Al-W compound Al<sub>5</sub>W in P6<sub>3</sub>22, #182, exactly stoichiometric | r2SCAN + transition-state theory with r2SCAN vibrations (remark: this method missed its lab check on diffusion in compounds; a lower path may exist) | Arrhenius activation energy at 300 °C of the net-transport (not tracer) diffusivity of whole formula units (along c): 5.34 eV | log10 of the net-transport (not tracer) diffusivity of whole formula units in cm²/s at 100 °C (along c): -70.4 | log10 of the net-transport (not tracer) diffusivity of whole formula units in cm²/s at 300 °C (along c): -45.2 | log10 of the net-transport (not tracer) diffusivity of whole formula units in cm²/s at 400 °C (along c): -38.2 | prefactor of the net-transport (not tracer) diffusivity of whole formula units (along c): 60 cm²/s | activation volume of the net-transport (not tracer) diffusivity of whole formula units (along c): 0.46 atomic volumes
Ru(0001), with a quarter layer of O in hcp hollows (2×2), surface Ru atom (bonded to H, O and 9 Ru; 1.1 Å below the adsorbate-free surface's top heavy atom; one of 2 alike) beside the adsorbed product of the step Ru(dmbd)(CO)3 → C9H9O3Ru* + H* (Ru(dmbd)(CO)3 dissociates at a C-H bond of one of the diene's methyls; dmbd = 2,3-dimethylbutadiene), coverage 0.99 per nm² | r2SCAN ΔSCF on r2SCAN+rVV10 geometries (remark: its lab check passed, but had no case like this; the product may have lower forms) | core-level Ru 3d5/2 binding energy (from the Fermi level, calibrated to one measured line): 280.06 eV | core-level Ru 3d5/2 binding-energy shift (relative to the substrate's own line): 0.07 eV | initial-state part of the Ru 3d5/2 shift (relative to the substrate's own line): 0.14 eV | final-state (screening) part of the Ru 3d5/2 shift (relative to the substrate's own line): -0.07 eV
methylated amorphous SiO<sub>2</sub> with 2.8 Si-CH<sub>3</sub>/nm² and 1.4 OH/nm² (model of SiOCH), reaction O-H* + AlMe3 → O-AlMe2* + CH4 (AlMe3 = trimethylaluminium), simulation cell cross-section 1.45 nm² | rev-vdW-DF2//r2SCAN+rVV10 (remark: r2SCAN+rVV10 missed its lab check on barriers; one patch of a glass that a learned potential made; the slab may have a lower form) | activation barrier (from the adsorbed state): 0.35 eV | transition-state energy (relative to the separated reactants): -0.51 eV
amorphous oxide with a metal composition of In:Ga:Zn = 5:1:3, O atom (neighbours In at 2.10 Å (which has 5 O), In at 2.11 Å (6 O), In at 2.15 Å (6 O)), quenched, defect-free, sample ID 1, 1 eV broadening applied, energy calibrant: measured ZnO peak | r2SCAN with half a core hole (remark: not checked against measurements; a learned potential made the glass) | peak cross-section of the O K-edge absorption (1st of 5 peaks): 0.95 Mb | peak cross-section of the O K-edge absorption (2nd of 5 peaks): 0.86 Mb | peak cross-section of the O K-edge absorption (3rd of 5 peaks): 1.02 Mb | peak cross-section of the O K-edge absorption (4th of 5 peaks): 0.47 Mb | peak cross-section of the O K-edge absorption (5th of 5 peaks): 0.42 Mb
low-density amorphous InGaZnO<sub>4</sub> (5.53 g/cm³), O atom (bonded to 3 Ga at 1.88 to 1.92 Å), undefected host, quenched structure no. 7 | LAK on r2SCAN geometries (remark: such values missed their lab check; a learned potential made the glass) | quadrupole coupling C_Q of ¹⁷O: 5.08 MHz
Ba-Ir-In compound BaIrIn<sub>2</sub> in Cmcm, #63, DFT-r2SCAN optimised structure, a<sub>0</sub> < c<sub>0</sub> < b<sub>0</sub> | PBEsol + Boltzmann transport with a constant relaxation time (remark: the same calculation in r2SCAN missed its lab check on Hall coefficients for a constant mean free path; a component's sign depends on the scattering that is assumed; so anisotropic that a polycrystal's value can lie far from the mean) | ordinary weak-field Hall coefficient at 295 K (negative if electron-like) (field along a): 0.185 ×10⁻¹⁰ m³/C | ordinary weak-field Hall coefficient at 295 K (negative if electron-like) (field along b): 4.37 ×10⁻¹⁰ m³/C | ordinary weak-field Hall coefficient at 295 K (negative if electron-like) (field along c): 2.64 ×10⁻¹⁰ m³/C | ordinary weak-field Hall coefficient at 295 K (negative if electron-like) (averaged over directions): 2.40 ×10⁻¹⁰ m³/C
amorphous oxide with a metal composition of In:Ga:Zn = 3:1:1, O atom (neighbours Ga at 1.93 Å (which has 5 O), Zn at 1.96 Å (4 O), Zn at 2.02 Å (4 O), In at 2.20 Å (4 O); 3.29 Å from the defect) at an O vacancy holding one H (charge -1; as H on metal; the missing O was bonded to 3 In; nearest metals In at 1.8 Å, In at 2.0 Å, In at 2.5 Å, Zn at 2.6 Å and In at 3.6 Å) | r2SCAN ΔSCF (remark: not checked against measurements; a learned potential made the glass; metals trap two of the electrons, and in HSE06 such forms are almost never as stable as charge +1; without the cell's charged background, about 0.2 eV higher per unit of positive charge) | core-level O 1s binding-energy shift (relative to its element's mean in the defect-free film): -0.49 eV
gaseous FeI2(CO), name: carbonyldiiodoiron | ωB97M-V//ωB97X-D3(BJ) | Fe 3d share of the orbital emptied by vertical ionization: 95 % | root-mean-square radius of the orbital emptied by vertical ionization: 0.9 Å